{"compound": "Zn6HgCdS8", "space_group": "No. 156", "method": "PET-OMAD-S (machine-learned potential)", "bulk elastic modulus [GPa]": 70}